- a shorted capacitor of tetragonal (P4mm) BaTiO3 (001) between Pt(001) electrodes, 17 cation planes thick, ending in BaO, fcc Pt strained to fit the film, abrupt single-domain model, with Ca in place of all the outermost cations at its top interface, polarized away from the top interface: LDA on r²SCAN+rVV10 geometries (remark: the same calculation in HSE06 missed its lab check) Φ_n (P pointing away from the interface) 0.71 eV, electron Schottky barrier height with polarization pointing toward the interface 0.85 eV, p-type SBH (polarization away from the interface) 1.07 eV, hole Schottky barrier height with polarization pointing toward the interface 0.93 eV
- a shorted capacitor of wurtzite Ga0.67Sc0.33N (0001) between Ta-ended TaC(111) electrodes, 8 cation planes thick, ordered alloy with zigzag chains of the rarer cation, rock-salt TaC strained to fit the film, abrupt single-domain model: LDA on r²SCAN+rVV10 geometries (remark: the same calculation in HSE06 missed its lab check) Φ_n (P pointing away from the interface) 1.08 eV, electron Schottky barrier height with polarization pointing toward the interface 0.32 eV, p-type SBH (polarization away from the interface) 1.99 eV, hole Schottky barrier height with polarization pointing toward the interface 2.74 eV
- shorted metal-ferroelectric-metal structure of Pca2_1 Hf0.5Zr0.5O2(001) with Ti-terminated TiN(111) as top and bottom electrodes, 8 cation planes thick, ordered alloy, rock-salt TiN strained to fit the film, abrupt single-domain model, polarization counted from cubic fluorite, with 1 O removed for each outermost cation at its top interface, polarized away from the top interface: LDA on r²SCAN+rVV10 geometries (remark: the same calculation in HSE06 missed its lab check; the film became distorted at an interface) electron Schottky barrier height with polarization pointing toward the interface 0.33 eV
- a shorted capacitor of polar (Pca21) HfO2 (001) between W(110) electrodes, 8 cation planes thick, bcc W strained to fit the film, abrupt single-domain model, polarization counted from cubic fluorite, with 1/2 O removed for each outermost cation at its top interface, polarized away from the top interface: LDA on r²SCAN+rVV10 geometries (remark: the same calculation in HSE06 missed its lab check) Φ_n (P pointing away from the interface) 1.49 eV, electron Schottky barrier height with polarization pointing toward the interface 2.00 eV, p-type SBH (polarization away from the interface) 2.83 eV, hole Schottky barrier height with polarization pointing toward the interface 2.33 eV
- short-circuited TiN(111)/AlN(0001)/TiN(111) capacitor with a wurtzite film and Ti-terminated electrodes, 8 cation planes thick, rock-salt TiN strained to fit the film, abrupt single-domain model, with 1 N added for each outermost cation at its top interface, polarized away from the top interface: HSE06 band edges on the r²SCAN+rVV10 line-up (remark: this method missed its lab check; an electrode reconstructed) Φ_n (P pointing away from the interface) 3.94 eV, electron Schottky barrier height with polarization pointing toward the interface 2.73 eV, p-type SBH (polarization away from the interface) 1.70 eV, hole Schottky barrier height with polarization pointing toward the interface 2.90 eV
- short-circuited Rh(111)/Hf0.5Zr0.5O2(111)/Rh(111) capacitor with the film in the ferroelectric Pca2_1 phase, 6 cation planes thick, ordered alloy, fcc Rh strained to fit the film, abrupt single-domain model, polarization counted from cubic fluorite, with 1/2 O added and 1/2 H added for each outermost cation at its top interface, polarized away from the top interface: PBEsol on r²SCAN+rVV10 geometries (remark: the same calculation in HSE06 missed its lab check) Φ_n (P pointing away from the interface) 2.00 eV, electron Schottky barrier height with polarization pointing toward the interface 1.93 eV, p-type SBH (polarization away from the interface) 2.04 eV, hole Schottky barrier height with polarization pointing toward the interface 2.11 eV
- a shorted capacitor of wurtzite Al0.67Sc0.33N (0001) between Ti-ended TiN(111) electrodes, 8 cation planes thick, ordered alloy with zigzag chains of the rarer cation, rock-salt TiN strained to fit the film, abrupt single-domain model, with Ta in place of the metal of the electrode's first plane at its top interface, polarized away from the top interface: r²SCAN+rVV10 (remark: the same calculation in HSE06 missed its lab check; the electrode is strained by up to 5.6%; an electrode reconstructed) Φ_n (P pointing away from the interface) 0.72 eV, electron Schottky barrier height with polarization pointing toward the interface 1.73 eV, p-type SBH (polarization away from the interface) 2.67 eV, hole Schottky barrier height with polarization pointing toward the interface 1.66 eV
- orthorhombic (Pca2_1) Hf0.5Zr0.5O2(001) ferroelectric capacitor with Mo(110) electrodes at zero bias, 8 cation planes thick, ordered alloy, bcc Mo strained to fit the film, abrupt single-domain model, polarization counted from cubic fluorite, with Hf in place of all the outermost cations at its top interface, polarized toward the top interface: PBEsol on r²SCAN+rVV10 geometries (remark: the same calculation in HSE06 missed its lab check) Φ_n (P pointing away from the interface) 1.32 eV, electron Schottky barrier height with polarization pointing toward the interface 1.29 eV, p-type SBH (polarization away from the interface) 2.71 eV, hole Schottky barrier height with polarization pointing toward the interface 2.75 eV